DFT results

According to DFT-r2SCAN, CoSrO$_2$ (space group Fmmm, orthorhombic) has an average volume per atom of 13.2 Å3/atom.

According to DFT-PBE, Cu$_3$Li$_3$P$_2$ (space group R3m, rhombohedral) has an average volume per atom of 12.1 Å3/atom.